Calculated properties

crystal  method  remark  result
diffusion of Mn within the plane of the Σ3 (111)/[1-10] symmetric tilt GB of FCC Cu  PBEsol  the same calculation in r2SCAN missed its lab check  diffusion activation energy along [1-10], including any defect formation 2.02 eV; diffusion activation energy along [11-2], including any defect formation 2.02 eV; change in diffusion activation energy from bulk to boundary (direction of lowest activation energy) -0.01 eV; Qgb − Qv + E_seg (minimum over directions, E_seg < 0 for segregation) 0.01 eV
Ge diffusion in fcc Au (bulk)  r2SCAN  this method missed its lab check  Arrhenius activation energy for diffusion, including any point-defect formation term 0.65 eV
Mo self-diffusion along the Σ11 (113)[1-10] symmetric tilt grain boundary in bcc Mo  PBEsol  the same calculation in r2SCAN missed its lab check  diffusion activation energy along [1-10], including any defect formation 2.06 eV; diffusion activation energy along [33-2], including any defect formation 2.27 eV; change in diffusion activation energy from bulk to boundary (direction of lowest activation energy) -2.16 eV
B diffusion along the Σ3 (111)[1-10] symmetric tilt grain boundary in bcc W  r2SCAN  this method missed its lab check  diffusion activation energy along [1-10], including any defect formation 2.44 eV; diffusion activation energy along [11-2], including any defect formation 2.44 eV; change in diffusion activation energy from bulk to boundary (direction of lowest activation energy) 0.74 eV; Qgb − Qv + E_seg (minimum over directions, E_seg < 0 for segregation) -2.83 eV